Calculated properties

- the reaction CH2CHCHCH2* + O* → CH2CHCHCH* + OH* on Ir(100): optB88-vdW//rev-vdW-DF2 (remark: the same calculation in rev-vdW-DF2 missed its lab check) activation barrier from the separately adsorbed reactants 1.10 eV
- reaction Rh(acac)(cod)* + O* → Rh(cyclo[CH2CH2CHCHCH2CHCHCH])(acac)* + OH* on Rh(100), acac: acetylacetonate, cod: 1,5-cyclooctadiene: RPBE//rev-vdW-DF2 activation barrier from the separately adsorbed reactants 1.21 eV
- reaction Ru(CH<sub>2</sub>CHCHCH<sub>2</sub>)(CO)<sub>3</sub>* + O* → Ru(CH<sub>2</sub>CHCHCH<sub>2</sub>)(CO)<sub>2</sub>* + CO<sub>2</sub>* on Ru(0001) precovered with 10.1 O per nm², 1.59 nm² cell: r²SCAN+rVV10//rev-vdW-DF2 (remark: the same calculation in rev-vdW-DF2 missed its lab check on clean surfaces' barriers; a ligand is bound by another atom than usual; the barrier may be too high, as the path starts above the reactants' lowest state; the barrier may be too low, as DFT didn't follow the whole path; a lower path may have been missed) activation barrier from the separately adsorbed reactants 2.33 eV
- the reaction Mo(CH2CHCH2)Cp(CO)2* + O* → Mo(CH2CCH2)Cp(CO)2* + OH* on Mo(321) precovered with 10.8 O per nm², 1.67 nm² cell: r²SCAN+rVV10//rev-vdW-DF2 (remark: the same calculation in rev-vdW-DF2 missed its lab check on clean surfaces' barriers; an adsorbed state may be short-lived; it may split as it lands; the barrier may be far too high, as the path may not begin at the reactant's lowest pose) activation barrier from the separately adsorbed reactants 2.63 eV